1. In4GaBi5 in I-4m2, (100) surface, 7.2 Å film: WC (remark: doubtful: it includes the strain energy of another functional's geometry) surface energy 0.37 J/m2
2. YSc2AlN4(11-20) slab in R3m, rhombohedral, 4.8 Å thin film: MACE-MPA-0 (machine-learned potential) surface energy 2.07 J/m2
3. orthorhombic tin monosulfide(110) slab in Pnma, orthorhombic, 9.5 Å thin film: MACE-MPA-0 (machine-learned potential) surface energy 0.36 J/m2
4. TaWN2(11-20) slab in P-6m2, hexagonal, 5.8 Å thin film: DFT (PBEsol) (remark: doubtful: it includes the strain energy of another functional's geometry) surface energy 2.58 J/m2
5. zircon-type hafnium silicate(110) slab, 7.0 Å thin film: DFT (PBE) surface energy 1.20 J/m2
6. BeZn3S3Se(11-20) slab in R3m, rhombohedral, 5.6 Å thin film: DFT (PBEsol) surface energy 0.48 J/m2
7. CdHgS2(11-20) slab in R3m, rhombohedral, 10.5 Å thin film: DFT (PBE) surface energy 0.26 J/m2
8. wurtzite gallium nitride(10-10) slab, 8.4 Å thin film: DFT (PBE) surface energy 1.53 J/m2